Simulation summary

crystal & symmetry & system & method & remark & isotropic HFCC for ¹³C [MHz] & dipolar ¹³C hyperfine coupling constant T (A∥ = a_iso + 2T) [MHz] \\
\hline
3C-carborundum & F-43m & B–vacancy defect pair (B(C)–Va(C)), 3C polytype, charge 0, spin 1/2, about Cs symmetry, nucleus: C with 4 Si at 1.87 to 1.88 Å, 1.87 Å from the atom with the most spin, mean of 2 alike & r²SCAN on HSE06 geometries & in a test radical the isotropic part was over 25% off the all-electron value & 21.9 & 3.51 \\